AlCuSTe (No. 40) was studied in DFT (PBEsol), where its formation energy equals -0.46 eV atom⁻¹. SnGa3Pd2Sc6 (No. 107) was studied in hybrid DFT (HSE06), where its formation energy equals -0.76 eV atom⁻¹. Within DFT-LDA, MnPdCaGe2 (No. 119) (remark: doubtful: it includes the strain energy of another functional's geometry) is found to have a formation energy of -0.47 eV atom⁻¹. InGaSe3 (No. 36) was studied in rev-vdW-DF2, where its formation energy equals -0.52 eV atom⁻¹. NbMoWPt2Si6 (Cm) was studied in optB88-vdW (remark: doubtful: it includes the strain energy of another functional's geometry), where its formation energy equals -0.21 eV atom⁻¹. Within SCAN+rVV10, SnBa4P (No. 123) (remark: doubtful: it includes the strain energy of another functional's geometry) is found to have a formation energy of -0.84 eV atom⁻¹. Within PET-OMat-S (machine-learned potential), PbMgS2 (No. 12) is found to have a formation energy of -0.93 eV atom⁻¹. Ga4Co5Mn (No. 123) was studied in DFT (r2SCAN) (remark: doubtful), where its formation energy equals -0.21 eV atom⁻¹. BiIn3Te (No. 11) was studied in hybrid DFT (HSE06) (remark: doubtful: it includes the strain energy of another functional's geometry), where its formation energy equals -0.09 eV atom⁻¹. SnMgF6 (No. 148) was studied in DFT (PBEsol), where its formation energy equals -2.91 eV atom⁻¹. Within DFT (r2SCAN), Cr2Mn3RbS8 (No. 12) (remark: doubtful: it includes the strain energy of another functional's geometry) is found to have a formation energy of -0.95 eV atom⁻¹. Within r2SCAN+SOC, Au5Sc (No. 189) (remark: doubtful: it includes the strain energy of another functional's geometry) is found to have a formation energy of -0.43 eV atom⁻¹.